Computed values

Task: estimate the DD-RSH-CAM result for the Na_Ga defect in beta-Ga2O3 (Wyckoff letter i, multiplicity 4, bonded to 6 O, mean bond length 1.99 Å) (remark: the host's gap may be too wide).
Answer: (4+/3+) transition level above the valence band 1.26 eV, (4+/3+) transition level below the conduction band 4.48 eV, (+/-) transition level above the valence band 1.80 eV, (+/-) transition level below the conduction band 3.94 eV, (-/2-) double acceptor level above the valence band 2.81 eV and (-/2-) double acceptor level below the conduction band 2.93 eV

Task: estimate the HSE result for the Cu_i defect in baddeleyite-type HfO2 (total spin moment of 0 μB in the +3 charge state and 1 μB in the +2 charge state).
Answer: (3+/2+) triple donor level above the valence band 0.59 eV and (3+/2+) triple donor level below the conduction band 5.13 eV

Task: estimate the r²SCAN result for interstitial C in diamond cubic Si (Fd-3m) (in its lowest form at each charge).
Answer: (0/-) acceptor level above the valence band 0.69 eV, pressure dependence of the (0/-1) level above EV, d(ET − EV)/dP -12 meV/GPa and pressure coefficient of the energy separation from the (0/-1) level up to the CBM -6 meV/GPa
In the lab, Si (Fd-3m) shows a defect level above the valence band of 1 eV (for C, acceptor (0/-), interstitial).

Task: estimate the HSEsol result for Li on Zn's site next to Si on Ga's site in InGaZnO4 (P2/m) (with its cations ordered, in its lowest form at each charge) (remark: not checked against measurements).
Answer: (+/0) donor level above the valence band 0.28 eV, pressure dependence of the (+1/0) level above EV, d(ET − EV)/dP -21 meV/GPa and pressure coefficient of the energy separation from the (+1/0) level up to the CBM 43 meV/GPa

Q: What does HSE give for Ti interstitial inside the layer of free-standing monolayer 2H-WS2 (remark: the same atoms are lower as another defect; such values missed their lab check)?
A: The (-/2-) double acceptor level above the valence band is 2.78 eV, the (-/2-) double acceptor level below the conduction band is -0.42 eV and the defect level ε(-1/-2) with respect to the vacuum level is -3.34 eV.

Q: What does r2SCAN+rVV10 + SOC give for Ga-site Te in free-standing GaTe single layer (remark: such values missed their lab check)?
A: The (+/0) donor level above the valence band is 0.13 eV, the (+/0) donor level below the conduction band is 1.58 eV, the defect level ε(+1/0) with respect to the vacuum level is -5.28 eV, the (0/-) acceptor level above the valence band is 0.85 eV, the (0/-) acceptor level below the conduction band is 0.86 eV and the defect level ε(0/-1) with respect to the vacuum level is -4.56 eV.

Task: estimate the r2SCAN+rVV10 result for free-standing InSe monolayer with an H adatom (remark: the same atoms are lower as another defect; such values missed their lab check).
Answer: (+/0) donor level above the valence band 1.52 eV, (+/0) donor level below the conduction band 0.55 eV, defect level ε(+1/0) with respect to the vacuum level -4.75 eV, (0/-) acceptor level above the valence band 1.70 eV, (0/-) acceptor level below the conduction band 0.38 eV and defect level ε(0/-1) with respect to the vacuum level -4.57 eV

Task: estimate the HSE result for the As_i defect in low quartz (SiO2) (remark: a lower state may be missing; the host's gap may be too narrow; this method missed its lab check).
Answer: (2-/3-) triple acceptor level above the valence band 7.17 eV and (2-/3-) triple acceptor level below the conduction band 0.66 eV